DFT results

Formula & Space group & System & Method & Remark & Result \\
\hline
Fe2NiZnN & P4/mmm & - & SOGGA & - & computed energy gap 0.00 eV \\
TaZn2 & Fd-3m & - & WC & doubtful: it includes the strain energy of another functional's geometry & E_f -0.12 eV/atom \\
MoFe7 & P-6m2 & - & GGA-PBEsol & - & bulk modulus B 272 GPa \\
Na2ScBiSe2S2 & P2/m & - & DFT-LDA & doubtful & electron effective mass m* 0.75 m_e \\
CaCo2O3 & Cmmm & - & GGA-PBEsol & - & density of states N(E) averaged over approximately EF ± 0.4 eV 0.836 states/eV per atom; spin polarization around the Fermi energy -67.58 %; largest on-site spin moment 1.309 Bohr magnetons \\
C4H12Cl2PtS2 & P2_1/c & under 1 GPa pressure & r2SCAN+D3(BJ) & doubtful & electron effective mass m* 1.40 m_e \\
Ti3Ru5 & Cmmm & - & GGA-PBEsol & - & theoretical density 9.640 g/cm³; nearest-neighbor distance averaged over all atoms 2.576 Å; a 6.294 Å; b lattice parameter 8.524 Å; c-axis lattice parameter 4.167 Å; mean first-shell distance at the Ru site 2.750 Å \\
C26H26S2 & P-1 & under 3 GPa pressure & optB88-vdW & - & computed energy gap 2.21 eV \\